DFT results

| Compound | Symmetry | Case | Theory | Remark | Result |
|---|---|---|---|---|---|
| diamond (carbon) | - | Sb_i diffusion, path: the lowest for long-range travel, charge 0 | r²SCAN | - | migration barrier 5.91 eV |
| hafnium(III) nitride | Fm-3m | Mn_i diffusion | optB86b-vdW on r2SCAN geometries | not checked against measurements | migration barrier (in all three dimensions) 0.72 eV; solution energy at the highest saddle (against bulk Mn) 7.96 eV |
| elemental silicon | - | Mn_i diffusion, path: the lowest for long-range travel, charge +1 | r²SCAN | - | migration barrier 0.61 eV |
| Ir adatom on the (331) surface of fcc Ir | - | ideal, unreconstructed surface | RPBE | the same calculation in r2SCAN missed its lab check | migration barrier (along [-110]) 1.02 eV; activation energy of diffusion, formation plus migration (along [-110]) 1.75 eV; migration barrier (across [-110]) 1.40 eV; activation energy of diffusion, formation plus migration (across [-110]) 2.14 eV |
| HfO2 | Pca21 | S migration by the interstitial mechanism, path: the lowest for long-range travel along one line, charge -2 | GGA-PBEsol | not checked against measurements | migration barrier 0.95 eV |
| in-plane Al-vacancy migration at the Σ3(112)[1-10] symmetric tilt GB in NiAl (CsCl type) | - | - | RPBE | not checked against measurements | migration barrier (along [1-10]) 1.41 eV; migration barrier (along [11-1]) 1.72 eV; migration barrier in the easiest direction minus the bulk's -0.24 eV; migration barrier in the easiest direction minus the bulk's, plus the segregation energy -0.57 eV |
| the Zr vacancy on Si/Zr-terminated CrB-type ZrSi(111) | - | ideal cut, lowest-energy termination | r²SCAN | this method missed its lab check on pure metals' adatoms; the path runs obliquely to this direction | migration barrier (along [1-10]) 2.66 eV; activation energy of diffusion, formation plus migration (along [1-10], stoichiometric crystal at 300 °C) 3.91 eV; migration barrier (across [1-10]) 2.66 eV; activation energy of diffusion, formation plus migration (across [1-10], stoichiometric crystal at 300 °C) 3.91 eV |
| TiAlN2 | I41/amd | Cu diffusion via vacancies, ordered compound, not a random alloy, X_N–V_N pair (X = migrating atom) | optB86b-vdW on r2SCAN geometries | not checked against measurements; activation energies built on it missed their lab check | migration barrier (in all three dimensions) 3.43 eV; top of the highest hop in which the guest moves (above the lowest guest-vacancy pair) 1.67 eV |